compound & case & method & remark & result \\
\hline
N2 molecule at an interstitial site in amorphous InGaZnO with an In:Ga:Zn ratio of 2:3:1 & site beside a cavity, molecular N2 when q = 0, no metal–N bond at either end, n-type limit with E_F at the CBM, vs. N2 gas & r2SCAN & a learned potential made the glass; not checked against measurements; without dispersion; one site in one model & E_form, charge state 0 0.95 eV \\
one F atom replacing one O atom in amorphous In-Ga oxide (In:Ga atomic ratio 1:2) & in place of an O atom that had three Ga neighbors at 1.86, 1.87 and 2.06 Å, Fermi level at the bottom of the conduction band, with 1/2 F2 and 1/2 O2 as references & HSE06 (relaxed in HSE06) & a learned potential made the glass; not checked against measurements; one site in one model & E_form, charge state +1 -0.67 eV \\